Simulation summary

formula & functional & result \\
\hline
trirutile MgSb2O6(100) grown on tetragonal SnO2(100) & r²SCAN+rVV10 with HSE06 band edges & valence band offset Ev(MgSb2O6) − Ev(SnO2) -0.119 eV; conduction band offset Ec(MgSb2O6) − Ec(SnO2) 0.300 eV \\
cubic YNiBi(110) grown on tetragonal SnO2(100) & r²SCAN+rVV10 with HSE06 band edges & valence band offset Ev(YNiBi) − Ev(SnO2) 3.48 eV; conduction band offset Ec(YNiBi) − Ec(SnO2) 0.845 eV \\
trigonal SrMg2N2(0001) grown on zinc-blende BeTe(110) & r²SCAN+rVV10 with HSE06 band edges & valence band offset Ev(SrMg2N2) − Ev(BeTe) 1.31 eV; conduction band offset Ec(SrMg2N2) − Ec(BeTe) 1.87 eV \\
X1-La2SiO5(100) grown on cubic BN(110) & r²SCAN+rVV10 with HSE06 band edges & valence band offset Ev(La2SiO5) − Ev(BN) -0.781 eV; conduction band offset Ec(La2SiO5) − Ec(BN) -0.331 eV \\
orthorhombic InS(010) grown on tetragonal Bi2O2Te(103), lattice match 2 & r²SCAN+rVV10 with HSE06 band edges & valence band offset Ev(InS) − Ev(Bi2O2Te) -0.448 eV; conduction band offset Ec(InS) − Ec(Bi2O2Te) 1.24 eV \\
hexagonal BeO(11-20) grown on sillenite Bi12SiO20(100) & r²SCAN+rVV10 with HSE06 band edges & valence band offset Ev(BeO) − Ev(Bi12SiO20) -1.10 eV; conduction band offset Ec(BeO) − Ec(Bi12SiO20) 5.12 eV \\
Cmcm CaPtO3(010) on P-3m1 MgCl2(0001) & r²SCAN+rVV10 with HSE06 band edges & valence band offset Ev(CaPtO3) − Ev(MgCl2) 6.02 eV; conduction band offset Ec(CaPtO3) − Ec(MgCl2) 2.13 eV \\
tetragonal GeO2(110) grown on TiO2(110) [P4_2/mnm], lattice match 2 & r²SCAN+rVV10 with HSE06 band edges & valence band offset Ev(GeO2) − Ev(TiO2) -0.0885 eV; conduction band offset Ec(GeO2) − Ec(TiO2) 0.287 eV \\
cubic MgRh2O4(110) grown on anti-bixbyite Mg3P2(110) & r²SCAN+rVV10 with HSE06 band edges & valence band offset Ev(MgRh2O4) − Ev(Mg3P2) -0.768 eV; conduction band offset Ec(MgRh2O4) − Ec(Mg3P2) 0.118 eV \\
I4/mmm BaO2(001) on Fd-3m Si(110), fit 4 & r²SCAN+rVV10 with HSE06 band edges & valence band offset Ev(BaO2) − Ev(Si) -0.478 eV; conduction band offset Ec(BaO2) − Ec(Si) 2.26 eV \\
cubic KNiF3(110) grown on cubic InP(110), lattice match 2 & r²SCAN+rVV10 with HSE06 band edges & valence band offset Ev(KNiF3) − Ev(InP) -3.88 eV; conduction band offset Ec(KNiF3) − Ec(InP) 0.979 eV \\
tetragonal AcOCl(001) grown on tetragonal CdSnP2(100) & r²SCAN+rVV10 with HSE06 band edges & valence band offset Ev(AcOCl) − Ev(CdSnP2) -2.18 eV; conduction band offset Ec(AcOCl) − Ec(CdSnP2) 2.31 eV \\
cubic CdTe(110) grown on cubic antiperovskite K3AuO(110) & r²SCAN+rVV10 with HSE06 band edges & valence band offset Ev(CdTe) − Ev(K3AuO) -1.16 eV; conduction band offset Ec(CdTe) − Ec(K3AuO) -1.27 eV \\
cubic Mg3NF3(100) grown on cubic Ge(100) & r²SCAN+rVV10 with HSE06 band edges & valence band offset Ev(Mg3NF3) − Ev(Ge) -3.52 eV; conduction band offset Ec(Mg3NF3) − Ec(Ge) 1.29 eV \\
tetragonal CaHCl(001) grown on cubic GaAs(100), lattice match 2 & r²SCAN+rVV10 with HSE06 band edges & valence band offset Ev(CaHCl) − Ev(GaAs) -2.55 eV; conduction band offset Ec(CaHCl) − Ec(GaAs) 1.07 eV \\
Cmc21 Al4CO4(110) on R3m InSe(0001) & r²SCAN+rVV10 with HSE06 band edges & valence band offset Ev(Al4CO4) − Ev(InSe) -1.35 eV; conduction band offset Ec(Al4CO4) − Ec(InSe) 2.74 eV \\
spinel MgIn2S4(100) grown on cubic LiBr(100) & r²SCAN+rVV10 with HSE06 band edges & valence band offset Ev(MgIn2S4) − Ev(LiBr) -0.339 eV; conduction band offset Ec(MgIn2S4) − Ec(LiBr) -3.75 eV \\
orthorhombic RuP2(101) grown on cubic CsCl(100) & r²SCAN+rVV10 with HSE06 band edges & valence band offset Ev(RuP2) − Ev(CsCl) 3.30 eV; conduction band offset Ec(RuP2) − Ec(CsCl) -2.25 eV \\
tetragonal ZnGa2Se4(100) grown on cubic La2O3(110) & r²SCAN+rVV10 with HSE06 band edges & valence band offset Ev(ZnGa2Se4) − Ev(La2O3) -0.397 eV; conduction band offset Ec(ZnGa2Se4) − Ec(La2O3) -2.88 eV \\
rhombohedral RbLuS2(0001) grown on cubic BaSnO3(100), lattice match 2 & r²SCAN+rVV10 with HSE06 band edges & valence band offset Ev(RbLuS2) − Ev(BaSnO3) 2.17 eV; conduction band offset Ec(RbLuS2) − Ec(BaSnO3) 2.81 eV \\
hexagonal WS2(0001) grown on cubic RbH(100) & r²SCAN+rVV10 with HSE06 band edges & valence band offset Ev(WS2) − Ev(RbH) -0.613 eV; conduction band offset Ec(WS2) − Ec(RbH) -3.01 eV \\
tetragonal MgH2(110) grown on hexagonal MoSe2(0001) & r²SCAN+rVV10 with HSE06 band edges & valence band offset Ev(MgH2) − Ev(MoSe2) -1.91 eV; conduction band offset Ec(MgH2) − Ec(MoSe2) 1.57 eV \\
rhombohedral Ga2O3(0001) grown on rhombohedral ZnGeO3(0001) & r²SCAN+rVV10 with HSE06 band edges & valence band offset Ev(Ga2O3) − Ev(ZnGeO3) 0.409 eV; conduction band offset Ec(Ga2O3) − Ec(ZnGeO3) 0.580 eV \\
chalcopyrite MgGeP2(110) grown on trigonal ZrSe2(0001) & r²SCAN+rVV10 with HSE06 band edges & valence band offset Ev(MgGeP2) − Ev(ZrSe2) 0.0624 eV; conduction band offset Ec(MgGeP2) − Ec(ZrSe2) 1.30 eV \\